DFT results

At the CHGNet 0.3.0 (machine-learned potential) level, RhCo$_2$PdO$_6$ (space group R3) (R3 chemical order, 50% hetero-pairs) shows a volume of 10.7 Å^3/atom.

At the GGA-PBEsol level, CmPt2 (space group Fd-3m) (-1% uniaxial strain along [111]) shows a net magnetic moment μ of 2.31 μB/atom.

According to r²SCAN, SnTaBa$_2$O$_6$ (space group P4/mmm) has a near-Fermi-level density of states (DOS, window half-width ≈ 0.2 eV) of 0.099 states/eV per atom, an arithmetic mean of the Voigt and Reuss shear moduli of 83.54 GPa, an isotropic Young's modulus in the Voigt–Reuss–Hill (VRH) scheme of 206.6 GPa, a C$_{11}$ of 297.4 GPa, a C$_{12}$ of 86.70 GPa and a C$_{13}$ of 62.54 GPa.

At the rVV10 level, ordered Hf$_{0.5}$Zr$_{0.5}$Se$_{1.75}$Te$_{0.25}$ (space group Cm) (at 1.5 GPa) shows a near-Fermi-level density of states (DOS, window half-width ≈ 0.4 eV) of 0.184 states/eV per atom.

At the r²SCAN level, Bi$_4$Ga$_2$MgSrBa (space group Cm) shows a volume of 31.2 Å^3/atom.

At the r2SCAN+D3(BJ) level, C$_7$H$_6$ClN$_3$O$_4$S$_2$ (space group P1) shows a bulk elastic modulus of 18 GPa.

According to LDA, Ba2In5Al3 (space group P-4m2) (at 2 GPa) has a near-Fermi-level density of states (DOS, window half-width ≈ 0.2 eV) of 0.274 states/eV per atom.

At the GGA-PBEsol level, ZnCN$_2$ (space group P6$_3$/mmc) shows a bulk elastic modulus of 124 GPa.